Simulation summary

Calculations on the band of the bend of OH bonded to two Hf (the 2nd highest in wavenumber of 3 such; one mode per cell) at the reacting site after the step N-H* + MoO2Cl2 → N-MoO2Cl* + HCl on aminated monoclinic HfO2(001) with 3.8 bridging NH2 and 3.8 bridging OH per square nanometre (lateral cell size 1.1 nm²) with PBEsol (remark: not checked against measurements; the product may have lower forms) yield an IR intensity per cell with the field normal to the surface of 0.0 km/mol.

With r2SCAN+rVV10, we obtain for the band of the rock of CH3 bonded to C (mixed with the rock of CH2 bonded to C and N; the lower in wavenumber of 2 such; 2 modes per cell) at the reacting site after the step N-H* + Hf(NEtMe)4 → N-Hf(NEtMe)3* + HNEtMe on β-Si3N4(0001) (NH2: 6.0 nm⁻², NH: 6.0 nm⁻²) (lateral cell size 1.5 nm²) (remark: not checked against measurements; the product may have lower forms) an IR intensity per cell with the field normal to the surface of 0.7 km/mol.

With rev-vdW-DF2, we obtain for the band of the symmetric Hf-O stretch of O bonded to C and Hf (mixed with the O-C stretch of CH3 bonded to O; one mode per cell) at the reacting site after the step O-Hf(OMe)3* + H2S → O-Hf(OMe)2(SH)* + MeOH (earlier: Hf(OMe)4 monomer binds at O-H and loses OMe as MeOH) on α-cristobalite SiO2(101) with 4.9 single silanols per nm² (1.6 nm² cell) (remark: not checked against measurements; the product may have lower forms; less sure, as it couples to atoms that were held) an IR intensity per cell with the field normal to the surface of 12 km/mol.

With rev-vdW-DF2, we obtain for the band of the La-O stretch of O bonded to La and Mo (mixed with the antisymmetric La-O stretch of O bonded to three La and Mo; the lower in wavenumber of 2 such; 2 modes per cell) at the reacting site after the step MoO2Cl2 → MoO2Cl* + Cl* on adsorbate-free hexagonal La2O3(0001) (lateral cell size 1.2 nm²) (remark: not checked against measurements; the product may have lower forms) an IR intensity per cell with the field normal to the surface of 4.7 km/mol.

Calculations on the band of the Ti-O stretch of O bonded to Ga and Ti (one mode per cell) at the reacting site after the step O-H* + TiCl4 → O-TiCl3* + HCl on amorphous InGaZnO4 with a surface OH density of 6.9 nm⁻² (lateral cell size 1.2 nm²) with PBEsol (remark: not checked against measurements; one small patch, and a learned potential made the glass; the product may have lower forms) yield an IR intensity per cell with the field normal to the surface of 30 km/mol.

With r2SCAN+rVV10, we obtain for the band of the wag of NH2 bonded to Hf and Si (one mode per cell) at the reacting site after the step N-H* + HfCl4 → N-HfCl3* + HCl on Si(100)-(2×1) surface made up of H–Si–Si–NH2 dimers with all NH2 groups on one side of the row (lateral cell size 1.2 nm²) (remark: not checked against measurements; the product may have lower forms) an IR intensity per cell with the field normal to the surface of 20 km/mol.

Calculations on the band of the bend of OH bonded to two Al (the highest in wavenumber of 3 such; 2 modes per cell) at the reacting site after the step O-H* + (O)2HfCl2* → (O)3HfCl* + HCl (earlier: HfCl4 binds at O-H and loses Cl as HCl, then the grafted group loses Cl as HCl to another O-H) on hydroxylated α-Al2O3(0001) (15.3 bridging OH/nm²) (lateral cell size 1.4 nm²) with r2SCAN+rVV10 (remark: not checked against measurements; the product may have lower forms) yield an IR intensity per cell with the field normal to the surface of 6.6 km/mol.

Calculations on the band of the symmetric Mo-N stretch of N bonded to two C and two Mo (mixed with the motion of the slab's own bonds; one mode per cell) at the reacting site before the step NMe2* → MeN=CH2* + H* (earlier: NMe2 is adsorbed alone) on clean Mo(110) (lateral cell size 1.1 nm²) with r2SCAN+rVV10 (remark: not checked against measurements) yield an IR intensity per cell with the field normal to the surface of 2.0 km/mol.